DFT results

crystal  case  method  remark  result
bare tungsten(110)  HfI4 adsorbed on a full inhibitor layer of 3-hexyne (bound by hexyne → C6H9* + ½ H2; 3.4 per nm²), surface cell area 1.48 nm²  transition-state theory on r2SCAN+rVV10  not checked against measurements; with estimated vibrations  150 °C rate constant for desorption as the intact molecule, as log10(k/s⁻¹) 11.9
methylated a-SiO2 (SiOCH model) with 2.8 Si-CH3 and 1.4 OH per nm²  (2,4-dimethylpentadienyl)(ethylcyclopentadienyl)ruthenium adsorbed on a full inhibitor layer of acetic acid (bound by AcOH + OH* → C2H3O2* + H2O; 0.7 per nm²), surface cell area 1.45 nm²  transition-state theory on HSE06-D3(BJ)//r2SCAN+rVV10  not checked against measurements; one patch of a glass that a learned potential made; the slab may have a lower form; with estimated vibrations  150 °C rate constant for desorption as the intact molecule, as log10(k/s⁻¹) 10.9; 250 °C rate constant for desorption as the intact molecule, as log10(k/s⁻¹) 12.4